{"formula": "chlorinated α-Al2O3(0001), with 5.1 terminal Cl and 5.1 bridging OH per nm²", "case": "C atom (in C4H10AlO; bonded to 3 H and C; 0.6 Å above the adsorbate-free surface's top heavy atom) of the adsorbed product of the step O-H* + AlMe2(OiPr) → O-AlMe(OiPr)* + CH4, adsorption density 0.73 nm⁻²", "xc": "r²SCAN+rVV10", "remark": "the product may have lower forms", "length of the shortest carbon–hydrogen bond [angstrom]": 1.09, "distance from C to its farthest bonded H neighbor [angstrom]": 1.10, "d(C–C) [angstrom]": 1.51}
{"formula": "pristine NiSi(010) in the Pnma setting with b as the smallest lattice parameter", "case": "C atom (bonded to 3 H and N; one of 8 alike) of intact adsorbed Sn(NMe2)4, adsorption density 0.44 nm⁻²", "xc": "r²SCAN+rVV10", "remark": "the thin slab distorts; the surface is metastable, as it has a lower form; at best metastable, as a reacted form is lower", "length of the shortest carbon–hydrogen bond [angstrom]": 1.09, "distance from C to its farthest bonded H neighbor [angstrom]": 1.10, "r(C-N) [angstrom]": 1.45, "z coordinate relative to the highest non-hydrogen atom of the slab without adsorbate [angstrom]": 5.1}
{"formula": "hydroxylated wurtzite ZnO(0001) surface with 5.6 OH per nm² in bridge sites", "case": "C atom (in C2H7InNO; bonded to 3 H and N; one of 2 alike) of the adsorbed product of the step O-In(NMe2)2* + H2O → O-In(NMe2)(OH)* + HNMe2 (earlier: In(NMe2)3 monomer binds at O-H and loses NMe2 as HNMe2), adsorption density 0.92 nm⁻²", "xc": "r²SCAN+rVV10", "remark": "the slab has an unscreened polarization field; the product may have lower forms", "length of the shortest carbon–hydrogen bond [angstrom]": 1.09, "distance from C to its farthest bonded H neighbor [angstrom]": 1.10, "r(C-N) [angstrom]": 1.47, "z coordinate relative to the highest non-hydrogen atom of the slab without adsorbate [angstrom]": 1.4}
{"formula": "pristine Co(0001)", "case": "C atom (bonded to 2 H and 2 C; one of 2 alike) of intact adsorbed tricarbonyl(1,3-cyclohexadiene)ruthenium, adsorption density 1.19 nm⁻²", "xc": "r²SCAN+rVV10", "length of the shortest carbon–hydrogen bond [angstrom]": 1.09, "distance from C to its farthest bonded H neighbor [angstrom]": 1.10, "shortest C–C bond [angstrom]": 1.51, "maximum bond distance r_max(C–C) [angstrom]": 1.53, "z coordinate relative to the highest non-hydrogen atom of the slab without adsorbate [angstrom]": 4.6}
{"formula": "clean GaAs(110) surface", "case": "C atom (in C4H10Ga; bonded to 2 H, C and Ga; one of 2 alike) of reacted GaEt3 (split into C4H10Ga (on As) and C2H5 (on Ga)), adsorption density 0.74 nm⁻²", "xc": "r²SCAN+rVV10", "remark": "other products may be lower", "length of the shortest carbon–hydrogen bond [angstrom]": 1.09, "distance from C to its farthest bonded H neighbor [angstrom]": 1.10, "d(C–C) [angstrom]": 1.52, "r(C-Ga) [angstrom]": 1.98, "z coordinate relative to the highest non-hydrogen atom of the slab without adsorbate [angstrom]": 2.9}
{"formula": "pristine Rh(111)", "case": "C atom (bonded to 3 H and O; one of 4 alike) of intact adsorbed Ti(OMe)4, adsorption density 1.01 nm⁻²", "xc": "r²SCAN+rVV10", "length of the shortest carbon–hydrogen bond [angstrom]": 1.09, "distance from C to its farthest bonded H neighbor [angstrom]": 1.10, "r(C-O) [angstrom]": 1.42, "z coordinate relative to the highest non-hydrogen atom of the slab without adsorbate [angstrom]": 2.9}
{"formula": "pristine Ir(111)", "case": "C atom (bonded to 3 H and C; C-C 1.51 Å; one of 2 alike) of intact adsorbed Ir(acac)3, adsorption density 0.63 nm⁻²", "xc": "r²SCAN+rVV10", "length of the shortest carbon–hydrogen bond [angstrom]": 1.09, "distance from C to its farthest bonded H neighbor [angstrom]": 1.10, "z coordinate relative to the highest non-hydrogen atom of the slab without adsorbate [angstrom]": 3.2}
{"formula": "Si(111) surface with each topmost Si atom capped by one CH3", "case": "surface C atom (bonded to 2 H and Si, and to Ru of the adsorbate; 0.1 Å above the adsorbate-free surface's top heavy atom) beside reacted RuO4 (split into HORu (with H from the slab, on C) and 3 × O (on Si)), adsorption density 0.87 nm⁻²", "xc": "r²SCAN+rVV10", "remark": "other products may be lower", "length of the shortest carbon–hydrogen bond [angstrom]": 1.09, "distance from C to its farthest bonded H neighbor [angstrom]": 1.10, "r(C-Si) [angstrom]": 1.86, "distance from surface C to the bonded Ru atom of the adsorbate [angstrom]": 2.03}
{"formula": "clean β-Si3N4(0001) surface", "case": "C atom (bonded to 2 H, O and C; C-O 1.41 Å, C-C 1.51 Å; one of 2 alike) of intact adsorbed Si(OEt)4, adsorption density 0.67 nm⁻²", "xc": "r²SCAN+rVV10", "remark": "the surface is metastable, as it has a lower form; partly dissociated, with a bond stretched by over 18%", "length of the shortest carbon–hydrogen bond [angstrom]": 1.09, "distance from C to its farthest bonded H neighbor [angstrom]": 1.10, "z coordinate relative to the highest non-hydrogen atom of the slab without adsorbate [angstrom]": 2.5}
{"formula": "clean m-HfO2(-111)", "case": "C atom (in C2H6N; bonded to 3 H and N; one of 2 alike) of the adsorbed product of the step SiH(NMe2)3 → SiH(NMe2)2* + NMe2*, adsorption density 0.76 nm⁻²", "xc": "r²SCAN+rVV10", "remark": "the product may have lower forms", "length of the shortest carbon–hydrogen bond [angstrom]": 1.08, "distance from C to its farthest bonded H neighbor [angstrom]": 1.10, "r(C-N) [angstrom]": 1.45, "z coordinate relative to the highest non-hydrogen atom of the slab without adsorbate [angstrom]": 2.1}
{"formula": "a-SiO2 with 2.1 OSiMe3/nm² and 2.1 OH/nm²", "case": "surface C atom (bonded to 3 H, and to O of the adsorbate; 0.1 Å above the adsorbate-free surface's top heavy atom) beside reacted atomic O (turned into CH3O (with CH3 from the slab, on Si)), adsorption density 0.69 nm⁻²", "xc": "r²SCAN+rVV10", "remark": "one small patch, and a learned potential made the glass; the surface is metastable, as it has a lower form; other products may be lower", "length of the shortest carbon–hydrogen bond [angstrom]": 1.09, "distance from C to its farthest bonded H neighbor [angstrom]": 1.10, "distance from surface C to the bonded O atom of the adsorbate [angstrom]": 1.42}
{"formula": "OH-terminated amorphous Ta2O5 (4.7 OH nm⁻²)", "case": "C atom (in C4H13N2OTi; bonded to 3 H and N; C-N 1.47 Å; one of 2 alike) of the adsorbed product of the step O-Ti(NMe2)3* + H2O → O-Ti(NMe2)2(OH)* + HNMe2 (earlier: Ti(NMe2)4 binds at O-H and loses NMe2 as HNMe2), adsorption density 0.79 nm⁻²", "xc": "r²SCAN+rVV10", "remark": "one small patch, and a learned potential made the glass; the surface is metastable, as it has a lower form; the product may have lower forms", "length of the shortest carbon–hydrogen bond [angstrom]": 1.09, "distance from C to its farthest bonded H neighbor [angstrom]": 1.10, "z coordinate relative to the highest non-hydrogen atom of the slab without adsorbate [angstrom]": -1.7}
{"formula": "structurally distorted (100)-oriented cubic TaN with a bare surface", "case": "C atom (bonded to 2 H, N and C; one of 4 alike) of intact adsorbed SiH2(NEt2)2, adsorption density 0.65 nm⁻²", "xc": "r²SCAN+rVV10", "remark": "the thin slab distorts; the surface is metastable, as it has a lower form", "length of the shortest carbon–hydrogen bond [angstrom]": 1.09, "distance from C to its farthest bonded H neighbor [angstrom]": 1.10, "r(C-N) [angstrom]": 1.50, "d(C–C) [angstrom]": 1.52, "z coordinate relative to the highest non-hydrogen atom of the slab without adsorbate [angstrom]": 2.6}
{"formula": "bare monoclinic ZrO2(-111)", "case": "C atom (bonded to 3 H and C; 1.8 Å above the adsorbate-free surface's top heavy atom) of intact adsorbed GaEt3, coverage 0.75 per nm²", "xc": "r²SCAN+rVV10", "length of the shortest carbon–hydrogen bond [angstrom]": 1.09, "distance from C to its farthest bonded H neighbor [angstrom]": 1.10, "d(C–C) [angstrom]": 1.53}
{"formula": "clean In0.5Ga0.5As(110) surface", "case": "C atom (bonded to 3 H and N; one of 4 alike) of intact adsorbed SiMe2(NMe2)2, adsorption density 0.69 nm⁻²", "xc": "r²SCAN+rVV10", "remark": "the alloy is an ordered stand-in", "length of the shortest carbon–hydrogen bond [angstrom]": 1.09, "distance from C to its farthest bonded H neighbor [angstrom]": 1.10, "r(C-N) [angstrom]": 1.45, "z coordinate relative to the highest non-hydrogen atom of the slab without adsorbate [angstrom]": 3.5}